Calculated properties

compound	symmetry	method	volume [Å³/atom]
Sr<sub>2</sub>Ag<sub>6</sub>In	P-3m1	HSE06	23.9